DFT results

When a surface N atom (bonded to 2 Si, and to Zr of the adsorbate; 0.3 Å below the adsorbate-free surface's top heavy atom; one of 3 alike) beside intact adsorbed ZrCp(NMe2)3 on bare (0001)-oriented β-Si3N4 surface (0.67 nm⁻² coverage) is calculated with r2SCAN ΔSCF on r2SCAN+rVV10 geometries (remark: its lab check passed, but had no case like this; the surface is metastable, as it has a lower form; partly dissociated, with a bond stretched by over 18%), the E_B(N 1s) (adsorbate-free surface E_vac = 0, calibrated to one experimental line) is 401.96 eV, the E_B(N 1s) − E_B(substrate N 1s) is -0.68 eV, the N 1s CLS in the initial-state approximation, relative to the substrate peak is -0.31 eV and the N 1s final-state shift vs. the substrate line is -0.37 eV.
When an N atom (in C16H40N4Ta; bonded to 2 C and Ta; one of 2 alike) of reacted Ta(NtBu)(NEt2)3 (turned into C16H40N4Ta (with H from the slab, on O)) on hydroxylated monoclinic HfO2(-111) surface (2.3 terminal OH/nm², 2.3 bridging OH/nm²) (0.57 nm⁻² coverage) is calculated with r2SCAN ΔSCF on r2SCAN+rVV10 geometries (remark: its lab check passed, but had no case like this; other products may be lower), the E_B(N 1s) (adsorbate-free surface E_vac = 0, calibrated to one experimental line) is 402.58 eV.